Simulation summary

Calculations on the reaction Si2H6* → 2 SiH3* on Ni/Si-terminated NiSi(010) (axes b < a < c) with rev-vdW-DF2 (remark: this method missed its lab check) yield an apparent activation energy relative to the gas-phase reactant of -1.14 eV.
Calculations on interstitial C near the interface of Al2O3 on 4H-SiC(0001) (3.6 Å into the 4H-SiC from interface 2, the C face, (000-1), of 4H-SiC against Al2O3, bonded to 1 C + 3 Si at charge +2, bonded to 1 C + 3 Si at charge -2) with HSE06 (remark: one site in one model) yield a net spin magnetic moment in charge state +1 of 1 μB, a shortest interatomic distance from the C atom to a bonded neighbor, C, charge state +1 of 1.352 angstrom, a q$_{IAO}$(C), charge state +1 of -0.68 e and a maximum Hirshfeld spin moment on a single atom (C), charge state +1 of 0.30 μB.
Calculations on the band of the antisymmetric deformation of CH3 bonded to C (the higher in wavenumber of 2 such; one mode per cell) at the reacting site before the step Et* + H* → C2H6 (earlier: C2H6 dissociates at a bond to H) on bare Rh(111) (1.0 nm² cell) with r²SCAN+rVV10 (remark: not checked against measurements) yield an absolute IR intensity A per cell (E-field perpendicular to the surface) of 0.5 km/mol.
Calculations on an ordered monolayer of the alcohol C18H38O (R-OH → RO* + ½ H2, R = octadecyl) on pristine (110) face of RuAl (Γ = 3.99 molecules nm⁻², 1/cell) with rev-vdW-DF2 (remark: not checked against measurements; r2SCAN+rVV10's magnetism here may be an artefact) yield a grafting energy per molecule from the vapour onto the ungrafted surface (favourable when negative) of -2.55 eV, a monolayer formation energy per unit area from the uncoated surface and the gas (negative if favourable) of -10.2 eV/nm² and a bare-surface work function Φ$_{0}$ of 5.03 eV.
With r2SCAN, we obtain for Al$_{3}$Ta in I4/mmm (D0_22 structure, biaxial tension in (100) with ε₁₁ = ε₂₂, σ₃₃ = 0 along the plane normal) a lowest vibrational frequency of a small supercell biaxially strained by 6% (rigid translations removed, imaginary shown as negative) of 2.30 THz and a lowest vibrational frequency of a small supercell biaxially strained by 8% (rigid translations removed, imaginary shown as negative) of 0.98 THz.
Calculations on the C–C complex (CSi–CSi) in β-N$_{4}$Si$_{3}$ in P6$_{3}$/m (most stable configuration of each charge state) with r2SCAN (remark: the supercell may bias an open shell's anisotropy; not checked against measurements) yield a sensitivity of the defect formation energy to biaxial tensile strain in the (001) plane, charge state +1, electron chemical potential at the VBM of 187 meV/%, a dE_f/dε for uniaxial stress ∥ [100] (ε > 0 in tension, q = +1, E$_{F}$ = E$_{VBM}$, min. over orientations) of -52 meV/% and a maximum strain derivative of the defect formation energy over orientations, uniaxial tension along [100], charge state +1, Fermi level at the VBM of 166 meV/%.
With r2SCAN, we obtain for an added Ga atom in a-Ta$_{2}$O$_{5}$ (charge q = +1, E$_{F}$ − E$_{VBM}$ = E$_{g}$/2, mean of the per-cell minimum-energy sites) (remark: not checked against measurements; a learned potential made the glass) a solution energy referenced to bulk Ga of -0.51 eV and a solution energy (atomic Ga reference) of -3.35 eV.
Calculations on a Ga atom (bonded to 4 O; 2.59 Å from the defect) at an O vacancy (charge 0; the missing O was bonded to 3 Ga; nearest metals Ga at 1.4 Å, Ga at 1.6 Å, Ga at 2.6 Å, Ga at 3.3 Å and Ga at 3.3 Å) in amorphous Ga-Zn-O with Ga:Zn = 5:1 with r2SCAN (remark: such values missed their lab check; a learned potential made the glass; includes a lasting rearrangement of the glass) yield a NQCC C_Q for Ga-71 of 19.9 MHz and a quadrupole asymmetry parameter η of 0.49.
With HSE06 ΔSCF on r²SCAN+rVV10 geometries, we obtain for an N atom (bonded to 2 C and Ta; one of 4 alike) of intact adsorbed Ta(NMe2)5 on bare, unpassivated (110) GaAs (0.74 nm⁻² coverage) (remark: its lab check passed, but had no case like this) a N 1s BE (vs. E$_{vac}$ of the adsorbate-free surface, one-point calibration to experiment) of 402.85 eV.
With DD-PBE0 on HSE06 geometries, we obtain for an Ir-for-Zn substitution (IrZn) in wurtzite OZn (charge +2, spin 1/2, about Cs symmetry, nucleus: O with 4 Zn at 1.94 to 1.98 Å, 3.93 Å from the atom with the most spin) (remark: sensitive to the k-mesh; rough, as it's sensitive to the k-mesh) an isotropic hyperfine parameter a for ¹⁷O of -3.71 MHz and an electron–nuclear dipolar coupling constant T for ¹⁷O (A∥ = A$_{iso}$ + 2T) of -1.15 MHz.
Calculations on gaseous Cu(dmae)2 (name: bis(2-dimethylaminoethoxo)copper) with G0W0@ωB97X-D3(BJ)//ωB97X-D3(BJ) (remark: not checked against measurements) yield a binding energy of occupied level 43, counted from the highest, with levels of like energy grouped of 20.7 eV, a binding energy of occupied level 44, counted from the highest, with levels of like energy grouped of 23.2 eV, a binding energy of occupied level 45, counted from the highest, with levels of like energy grouped of 23.4 eV, a binding energy of occupied level 46, counted from the highest, with levels of like energy grouped of 28.3 eV and a binding energy of occupied level 47, counted from the highest, with levels of like energy grouped of 29.2 eV.
Calculations on a single Si vacancy at the Si-terminated LaSi$_{2}$(101) surface (ThSi$_{2}$ type) (surface atoms repositioned to the most stable arrangement identified in the cell of the ideal termination) with r2SCAN (remark: not checked against measurements; this form of the face wouldn't be stable in equilibrium) yield an effective formation energy with chemical potentials set by the stoichiometric bulk crystal at 300 °C of -0.01 eV.
Calculations on the La–W complex (LaZr–WHf) in HfO$_{4}$Zr in Pc (ferroelectric orthorhombic phase with alternating (001) planes of Hf and Zr, q = +1) with r2SCAN yield a q$_{Bader}$(Zr) for one atom 3.1 Å from the defect center of 2.67 e, a q$_{Bader}$(O) for one atom 3.1 Å from the defect center of -1.30 e, a q$_{Bader}$(O) for one atom 3.2 Å from the defect center of -1.34 e, a q$_{Bader}$(O) for one atom 3.4 Å from the defect center of -1.34 e, a q$_{Bader}$(O) for one atom 3.5 Å from the defect center of -1.30 e and a Bader charge on a single O atom at 3.7 Å from the defect centre, the lower of 2 distinct values there of -1.29 e.
With rev-vdW-DF2, we obtain for the reaction Sc(acac)3* → Sc(CH3C(O)CHC(CH2)O)(acac)2* + H* on Al/Sc-terminated Al3Sc(111) precovered with 3.4 C2H5 per nm² (2.03 nm² cell, acac: acetylacetonate) (remark: this method missed its lab check on clean surfaces' barriers) a transition-state energy relative to that on the clean surface, both referenced to the gas phase of 1.86 eV.
Calculations on the Ta–N complex ($\mathrm{Ta_{Hf}}$–$\mathrm{N_{i}}$) in monoclinic HfO$_{2}$ (charge -3, spin 1/2, about C1 symmetry, nucleus: Hf with 7 O at 2.03 to 2.60 Å and 1 N at 2.23 Å, 3.42 Å from the atom with the most spin) with PBEsol on HSE06 geometries yield a net spin within the atom's Voronoi cell of 0.024 electrons.
With r²SCAN+rVV10, we obtain for the reaction Si-H* + WCl5 → Si-WCl4* + HCl (ligand exchange on a hydrogen-ended surface) on 2×1-reconstructed Si(100) surface with each dimer atom capped by a single hydrogen atom (1.18 nm² supercell) a TS bond length of the new H-Cl bond of 1.46 angstrom, a TS bond length of the new W-Si bond of 2.73 angstrom, a TS bond length of the scissile Si-H bond of 1.96 angstrom, a TS bond length of the scissile W-Cl bond of 2.68 angstrom and a lower limit for the imaginary reaction-coordinate frequency of the activated complex of 283 1/cm.
Calculations on a regular O atom (as a self-trapping site) near the interface of amorphous HfO2 on amorphous SiO2 (4.6 Å into the amorphous HfO2 from interface 2, at a site bonded to 2 Hf, Fermi level at the VBM of amorphous HfO2) with HSE06 (remark: one site in one model; not checked against measurements) yield an energy to form charge state +1 from the neutral as-built site of -0.42 eV and an energy to form charge state 0 from the neutral as-built site of 0.00 eV.
With harmonic transition-state theory on rev-vdW-DF2, we obtain for the AlI$_{2}$–I bond-breaking step AlI$_{3}$* → AlI$_{2}$* + I* on Al-terminated Al$_{3}$Ti(110) with 3.6 CH$_{3}$CH(CH$_{3}$)O nm⁻² preadsorbed (surface cell area 1.4 nm²) (remark: this method missed its lab check on clean surfaces' barriers; the saddle has no imaginary mode on a rigid slab; the layer rearranges into a higher form than its reference, and a lower one may exist; any barrier to entering the layer is left out; may be too fast, as any rise to the separated fragments isn't counted) a log₁₀ of the reaction probability per gas-surface collision at 300 °C, without blocking by the layer of 0.0.
With TASK, we obtain for a near-interface V_S–Cl defect in an a-HfO$_{2}$/ML WS$_{2}$ stack (defect depth 1.5 Å from interface 1, host monolayer WS$_{2}$) (remark: one site in one model; shallow levels aren't counted; includes a wider rearrangement of the stack; its depth differs with its charge) a stable charge state with the Fermi level at the VBM of monolayer WS$_{2}$ of 1 e and a q$_{stable}$ (E$_{F}$ = E$_{CBM}$ of monolayer WS$_{2}$) of -2 e.
Calculations on an ordered monolayer of the amine C6H7N (R-NH2 → RNH2*, R = phenyl) on bare RuO2(110) (5.1 molecules per nm², 2 per cell) with optB88-vdW on rev-vdW-DF2 geometries (remark: this kind of calculation missed its lab check; r2SCAN+rVV10's magnetism here may be an artefact; such changes were mostly too negative; noisy by about 0.05 eV; without spin, though the layer may be magnetic) yield a coating-induced work function change of -2.18 eV.
With r²SCAN+rVV10, we obtain for a neutral N atom on Si's site in strained Si(001)-2x1:H (−1.5% in-plane, negative for compression) (2.29 nm² surface cell) (remark: this method missed its lab check; includes a rearrangement of the surface) an E(top layer) − E(layer 9) of -0.71 eV, a third-layer segregation energy between the dimer rows, referenced to the ninth layer, negative if favourable of 0.27 eV, a segregation energy from layer 9 to layer 3 (beneath a dimer row), negative if favorable of -0.59 eV, a segregation energy from the ninth to the fourth atomic layer (between the dimer rows), negative if favourable of 0.17 eV, an E$_{seg}$(9→4), site below a dimer row, negative = favourable of -0.25 eV and a sixth-layer segregation energy, referenced to the ninth layer, negative if favourable of 0.02 eV.
With r²SCAN+rVV10, we obtain for the band of the in-plane vibration of H bonded to three Ir (mixed with the wag of SiH2 bonded to three Ir; the higher in wavenumber of 2 such; one mode per cell) at the reacting site before the step SiH3* → SiH2* + H* (earlier: SiH4 dissociates at its bond to H) on bare iridium (111) substrate (cell area 1.0 nm²) (remark: not checked against measurements; one H had left the Si atom beforehand, which the equation doesn't show) an absolute IR intensity A per cell (E-field perpendicular to the surface) of 0.2 km/mol.
Calculations on perovskite BaTiO3 with 6 Sr for Ba and 6 Hf for Ti in 8 formula units (one quasi-random cell, stress-free, space group Cc) with r²SCAN+rVV10 (remark: not checked against measurements) yield a fraction of O character at the top of the valence band of 0.97, a normalized projection of the CBM onto Ti atoms of 0.76, a normalized projection of the CBM onto Hf atoms of 0.12 and a normalized projection of the CBM onto O atoms of 0.09.
Calculations on the etch step (*Ge)2(*GeH)Ge• + CHF3(g) → (*Ge)2(*GeH)GeF + CHF2(g) (the dangling bond taking F from CHF3) on Ge(100)-(2×1), with one H on each dimer atom (1.28 nm² cell) with r²SCAN+rVV10 (remark: this method missed its lab check on barriers; semilocal DFT tends to lower or remove radicals' barriers) yield an E$_{a}$ (from the adsorbed state) of 1.43 eV, an energy of the transition state with respect to the infinitely separated reactants of 1.22 eV, a reverse activation barrier with respect to the adsorbed final state of 0.85 eV and an overall reaction barrier, taken as the greatest climb from any state to a later one on the energy profile including desorption of 1.43 eV.